| Compound | Space group | System | Method | Remark | Result |
|---|---|---|---|---|---|
| 4H-SiC | P63mc | S on C's site next to a vacancy of C, in its lowest form at each charge | HSE | not checked against measurements | (2+/+) charge transition level above the VBM 1.59 eV; linear pressure coefficient of ε(+2/+1) − E_VBM -2 meV/GPa; pressure coefficient of the depth of the (+2/+1) charge transition level below the conduction band edge 5 meV/GPa |
| polar orthorhombic (Pca21) HfO2 with Sn on 6.25% of the cation sites | - | εxx = εyy = -2% referred to the polar phase's (001) plane, this phase's own lowest-energy orientation, one SQS realization, Hf30Sn2O64 | HSE06 on r2SCAN+rVV10 geometries | not checked against measurements | highest occupied energy level vs. that of the ferroelectric Pca2_1 film, aligned on the anions -0.06 eV; lowest unoccupied level relative to that of the polar Pca21 film, aligned at the anions -0.16 eV |
| the gas-phase oxidative addition IrCp + CH4 → IrH(CH3)Cp | - | - | ωB97M-V//ωB97X-D3(BJ) | this method missed its lab check on transition metals' reaction enthalpies; strong spin-orbit coupling is left out | enthalpy of reaction at 298 K -206.1 kJ mol⁻¹; ΔG_rxn (100 °C, 1 bar) -148.9 kJ mol⁻¹; ΔG_rxn (200 °C, 1 bar) -133.7 kJ mol⁻¹; ΔG_rxn (300 °C, 1 bar) -118.7 kJ mol⁻¹; ΔG_rxn (400 °C, 1 bar) -104.1 kJ mol⁻¹ |
| hafnon (HfSiO4) | - | Co on the Hf site (Co_Hf), overall spin moment 6 μB when the defect charge is +1, 5 μB when it is 0 | HSE | the same atoms are lower as another defect; the spin is unsure | ΔQ (+1/0) 2.89 amu^½ Å; maximum ionic displacement between the +1 and 0 charge states 0.21 Å |
| gas-phase protolysis MoH2(EtCp)2 + N2H4 → MoH2(NH2NH)(EtCp) + EtCpH | - | EtCpH: 1-ethylcyclopentadiene | ωB97M-V//ωB97X-D3(BJ) | this method missed its lab check on activation energies | ΔH‡(298 K) relative to separated reactants on the singlet surface 158.0 kJ mol⁻¹ |
| a-InGaZnO (In:Ga:Zn = 3:2:1) | - | O atom (bonded to 2 In, 1 Ga and 1 Zn; to 1 In, 1 Ga and 1 Zn without the defect; 2.71 Å from the defect) at an O vacancy (charge +2; the missing O was bonded to 1 In and 2 Ga; nearest metals Ga at 1.7 Å, In at 2.3 Å, Ga at 2.9 Å, Ga at 3.0 Å and In at 3.5 Å) | LAK on r2SCAN geometries | such values missed their lab check; a learned potential made the glass; the sign means little, as η is near 1 | nuclear quadrupole coupling constant C_Q of ¹⁷O -4.27 MHz |
| bcc Ta | - | He hopping between interstitial positions, path: the lowest for long-range travel | r²SCAN | - | migration energy 0.10 eV |
| (001) facet of monoclinic ZrO2 hydroxylated to 7.5 bridging OH sites per nm² | - | band of the skeletal bend at Mo bonded to Cl and five O (mixed with the antisymmetric Zr-O stretch of O bonded to Mo and two Zr; one mode per cell) at the reacting site after the step O-H* + MoO2Cl2 → O-MoO2Cl* + HCl, cell area 1.1 nm² | GGA-PBEsol | not checked against measurements; the product may have lower forms; less sure, as it couples to atoms that were held | out-of-plane IR intensity per cell 2.4 km/mol |
| a-In2O3 | - | O atom (bonded to 4 In; 3.37 Å from the defect) at interstitial H (charge -1; as a hydroxyl; nearest metals In at 2.6 Å, In at 2.7 Å, In at 2.8 Å, In at 3.5 Å and In at 3.6 Å) | HSE06 on r2SCAN geometries | such values missed their lab check; a learned potential made the glass; the structure isn't a minimum in HSE06; it may ionize in a larger cell; metals trap two of the electrons, and in HSE06 such forms are almost never as stable as charge +1; includes a lasting rearrangement of the glass | nuclear quadrupole coupling constant C_Q of ¹⁷O 3.60 MHz |
| amorphous Ga-Zn oxide (Ga:Zn = 1:2) | - | O atom (bonded to 1 Ga and 3 Zn; 2.99 Å from the defect) at interstitial H (charge -1; as a hydroxyl; nearest metals Zn at 2.2 Å, Zn at 2.4 Å, Zn at 2.4 Å, Zn at 2.5 Å and Zn at 2.6 Å) | HSE06 on r2SCAN geometries | such values missed their lab check; a learned potential made the glass; metals trap two of the electrons, and in HSE06 such forms are almost never as stable as charge +1; includes a lasting rearrangement of the glass | nuclear quadrupole coupling constant C_Q of ¹⁷O -2.29 MHz |
| elementary step Si3H8* → SiH3SiH2SiH2* + H* on NiSi(111) (Ni/Si termination, PF3 precoverage 2.6 nm⁻²) | - | surface cell area 1.16 nm² | harmonic transition-state theory on RPBE//rev-vdW-DF2 | any barrier to entering the layer is left out | log10 of the reactive sticking probability at 300 °C, assuming no blocking by the layer -14.8 |
| a-InGaZnO (In:Ga:Zn = 2:1:1) | - | O atom (bonded to 1 In, 1 Ga and 2 Zn at 1.83 to 2.26 Å), non-defective cell, melt-quench realization 8 | LAK on r2SCAN geometries | such values missed their lab check; a learned potential made the glass | nuclear quadrupole coupling constant C_Q of ¹⁷O 3.19 MHz |
| gas-phase oxygen transfer Rh(hfac)(CO)2 + N2O → RhO(hfac)(CO)2 + N2 | - | hfac: hexafluoroacetylacetonate | PBE0-D3(BJ)//ωB97X-D3(BJ) | the same calculation in ωB97M-V missed its lab check on transition metals' reaction enthalpies; a species has a lower, rearranged form | enthalpy of reaction at 298 K 118.5 kJ mol⁻¹ |
| Sn at the Σ11 (113)[1-10] symmetric tilt grain boundary in bcc Mo | - | substituting on the most open Mo site, one solute atom per 0.99 nm² | r²SCAN | this method missed its lab check | segregation energy relative to a substitutional site in bulk Mo (negative = favorable segregation) -1.29 eV |
| clean Nb(110) single-crystal surface | - | ordered monolayer of the phosphonic acid C12H27O3P (R-PO(OH)2 → RPO3H* + ½ H2, R = dodecyl) | optB88-vdW on rev-vdW-DF2 geometries | this kind of calculation missed its lab check | optimal packing density among 3.72, 4.34 and 5.21 (lowest energy per molecule) 3.72 molecules/nm² |
| IrH(PF3)4(ads) → Ir(PF3)4(ads) + H(ads) on IrAl(110) with mixed Al/Ir termination | - | - | harmonic transition-state theory on RPBE//rev-vdW-DF2 | the barrier may be far too high, as the top wasn't joined to the reactant; no saddle, as the path falls straight to the products; further bonds break past the saddle | log10 of the reverse rate constant in s⁻¹ at 300 °C, per site at unit coverages 5.7; log10 of the reactive sticking coefficient at 300 °C -17.5 |
| the second transition state in the aqueous cleavage of the B-O bond of B(OH)2-OSi(OH)3 (a cluster model of borosilicate glass) by acid hydrolysis with H3O⁺ | - | 4 further explicit waters, etchant at 1 mol/L, associative path; at this point: H transfer | ωB97M-V/SMD//B3LYP-D4 | - | B(central)–O(leaving) Wiberg index 0.62; IAO charge on the central B atom 0.92 e; IAO charge q(O) of the leaving atom -0.79 e |
| transition state of the gas-phase ligand exchange Ti(N(CH3)2)2Cl2 + Al(CH3)3 → Ti(N(CH3)2)(CH3)Cl2 + Al(N(CH3)2)(CH3)2 | - | on the singlet potential energy surface | ωB97X-D3(BJ) | - | r_Ti–N (breaking bond) 1.86 Å; Mayer bond index of the breaking Ti···N bond 1.05; r_Al–C (breaking bond) 2.92 Å; Mayer bond index of the breaking Al···C bond 0.10; Ti-C distance (forming bond) 2.09 Å; BO_Mayer(Ti–C) of the forming bond 1.09 |
| ordered inverse spinel Zn2SnO4 | P4_122, No. 91 | Mo on the Zn site (Mo_Zn), Wyckoff 4a site with 6 O neighbours, mean distance 2.13 Å, chemical potentials set to the elemental phases | HSE | a lower state may be missing; a hybrid suits this metal reservoir poorly; not checked against measurements | defect formation energy E^f for a mid-gap Fermi level -1.37 eV; q minimizing the formation energy E_f(q) at EF = Eg/2 above the VBM 2 e; defect formation energy ΔHD,q (q = +4, EF = EV) -6.71 eV; defect formation energy ΔHD,q (q = +3, EF = EV) -6.11 eV; defect formation energy ΔHD,q (q = +2, EF = EV) -4.68 eV; defect formation energy ΔHD,q (q = +1, EF = EV) -2.40 eV |
| one Pb atom on free-standing monolayer 1H-MoS2 with O substituting both S atoms of one column | - | relaxed adsorption geometry | r2SCAN+rVV10 | - | QTAIM charge of Pb 0.56 e; atomic moment of lead by Hirshfeld analysis 1.10 Bohr magnetons; net spin moment 2 Bohr magnetons; closest Pb–O distance 2.31 Å |
| B1 N1 | F-43m, No. 216 | Si–vacancy defect pair (Si_B–V_B), charge -2, Cs symmetry, atom: the defect's Si, with 4 N as neighbours | HSE06 at r2SCAN's lattice | - | Einstein frequency along the stiffest axis (all other atoms fixed) 789 cm⁻¹ |
| rocksalt PbSe | Fm-3m, No. 225 | Ru on the Pb site (Ru_Pb) | r2SCAN+rVV10 with HSE06 band edges | this method missed its lab check | lower end of the stable charge-state range 0.00 e |
| a-InGaZnO (In:Ga:Zn = 1:1:2) | - | Zn atom (bonded to 4 O; 3.80 Å from the defect) at an O vacancy holding one H (charge -1; as H on metal; the missing O was bonded to 2 Ga and 1 Zn; nearest metals Ga at 1.5 Å, Ga at 1.7 Å, Zn at 2.1 Å, Zn at 3.2 Å and Zn at 3.4 Å) | HSE06 on r2SCAN geometries | such values missed their lab check; a learned potential made the glass; metals trap two of the electrons, and in HSE06 such forms are almost never as stable as charge +1 | ⁶⁷Zn NMR quadrupolar coupling parameter C_Q -38.1 MHz |
| a-InGaZnO (In:Ga:Zn = 2:3:1) | - | Ga atom (bonded to 4 O; 2.99 Å from the defect) at interstitial H (charge +1; as a hydroxyl; nearest metals Ga at 2.3 Å, Ga at 2.6 Å, In at 2.6 Å, In at 3.0 Å and Ga at 3.0 Å) | HSE06 on r2SCAN geometries | such values missed their lab check; a learned potential made the glass; the sign means little, as η is near 1 | NQCC C_Q for Ga-71 8.4 MHz |